Simulation summary

formula	case	theory	remark	result
amorphous InGaZnO4 of low density (4.75 g/cm³)	O atom (bonded to 2 Ga and 1 Zn; 2.99 Å from the defect) at an O vacancy (charge +2; the missing O was bonded to 3 In and 1 Ga; nearest metals In at 2.4 Å, In at 2.6 Å, Ga at 2.7 Å, In at 3.0 Å and Zn at 3.6 Å)	r²SCAN	such values missed their lab check; a learned potential made the glass; the structure isn't a minimum in HSE06; includes a lasting rearrangement of the glass	quadrupole coupling C_Q of ¹⁷O 4.75 MHz; field-gradient asymmetry η 0.82
amorphous indium-zinc oxide (1:5 In:Zn)	O atom (bonded to 1 In and 2 Zn; 1.63 Å from the defect) at interstitial H (charge -1; as a hydroxyl; nearest metals Zn at 2.4 Å, Zn at 2.5 Å, In at 2.6 Å, Zn at 2.7 Å and In at 2.9 Å)	HSE06 on r2SCAN geometries	such values missed their lab check; a learned potential made the glass; it may ionize in a larger cell; metals trap two of the electrons, and in HSE06 such forms are almost never as stable as charge +1	quadrupole coupling C_Q of ¹⁷O 4.12 MHz
amorphous multicomponent oxide with In, Ga and Zn cations in a mole ratio of 2:1:2	O atom (bonded to 1 In and 3 Zn; 3.83 Å from the defect) at interstitial H (charge -1; as H on metal; nearest metals In at 1.8 Å, Zn at 1.8 Å, In at 3.0 Å, Zn at 3.1 Å and Zn at 3.2 Å)	HSE06 on r2SCAN geometries	such values missed their lab check; a learned potential made the glass; usually not the lowest form at this charge; the sign means little, as η is near 1	quadrupole coupling C_Q of ¹⁷O -3.50 MHz
amorphous In-Ga-Zn oxide (In:Ga:Zn = 4:1:1)	O atom (bonded to 2 In and 2 Ga; 3.64 Å from the defect) at an O vacancy (charge +2; the missing O was bonded to 3 In and 1 Zn; nearest metals In at 2.4 Å, In at 2.4 Å, In at 2.5 Å, Zn at 2.5 Å and Zn at 3.2 Å)	HSE06 on r2SCAN geometries	such values missed their lab check; a learned potential made the glass	quadrupole coupling C_Q of ¹⁷O 3.70 MHz
amorphous In-Ga-Zn oxide (In:Ga:Zn = 1:3:2)	O atom (bonded to 2 Ga and 2 Zn; 3.17 Å from the defect) at an O vacancy (charge 0; the missing O was bonded to 1 In, 1 Ga and 2 Zn; nearest metals Ga at 1.5 Å, Zn at 1.5 Å, Zn at 2.3 Å, In at 2.7 Å and Ga at 3.4 Å)	LAK on r2SCAN geometries	such values missed their lab check; a learned potential made the glass; the sign means little, as η is near 1	quadrupole coupling C_Q of ¹⁷O -2.23 MHz
amorphous In-Ga-Zn oxide (In:Ga:Zn = 1:1:2)	O atom (bonded to 1 In, 1 Ga and 1 Zn; 3.26 Å from the defect) at an O vacancy holding one H (charge +1; as H on metal; the missing O was bonded to 2 Ga and 1 Zn; nearest metals Ga at 1.8 Å, Ga at 2.1 Å, Ga at 3.2 Å, Zn at 3.4 Å and Zn at 3.4 Å)	r²SCAN	such values missed their lab check; a learned potential made the glass; includes a lasting rearrangement of the glass	quadrupole coupling C_Q of ¹⁷O 5.01 MHz; field-gradient asymmetry η 0.44
amorphous multicomponent oxide with In, Ga and Zn cations in a mole ratio of 2:1:1	O atom (bonded to 2 In and 1 Ga; to 2 In, 1 Ga and 1 Zn without the defect; 2.41 Å from the defect) at an O vacancy (charge +2; the missing O was bonded to 1 In, 2 Ga and 1 Zn; nearest metals Ga at 2.1 Å, Ga at 2.2 Å, In at 2.7 Å, Ga at 3.0 Å and Zn at 3.1 Å)	LAK on r2SCAN geometries	such values missed their lab check; a learned potential made the glass; includes a lasting rearrangement of the glass	quadrupole coupling C_Q of ¹⁷O 4.83 MHz
amorphous In-Zn oxide (In:Zn = 2:1)	O atom (bonded to 2 In and 1 Zn at 1.91 to 2.15 Å), defect-free, quenched sample 2	HSE06 on r2SCAN geometries	such values missed their lab check; a learned potential made the glass	quadrupole coupling C_Q of ¹⁷O 4.86 MHz
am-In2O3	O atom (bonded to 4 In; 2.35 Å from the defect) at an O vacancy (charge +2; the missing O was bonded to 3 In; nearest metals In at 2.2 Å, In at 2.6 Å, In at 2.7 Å, In at 3.4 Å and In at 3.7 Å)	LAK on r2SCAN geometries	such values missed their lab check; a learned potential made the glass; includes a lasting rearrangement of the glass	quadrupole coupling C_Q of ¹⁷O 3.77 MHz
amorphous In-Ga-Zn oxide (In:Ga:Zn = 3:1:2)	O atom (bonded to 1 In, 1 Ga and 1 Zn; 2.87 Å from the defect) at an O vacancy holding one H (charge +1; as H on metal; the missing O was bonded to 1 In and 3 Zn; nearest metals Zn at 2.0 Å, In at 2.1 Å, Zn at 2.4 Å, Zn at 2.5 Å and Zn at 3.4 Å)	LAK on r2SCAN geometries	such values missed their lab check; a learned potential made the glass	quadrupole coupling C_Q of ¹⁷O 4.97 MHz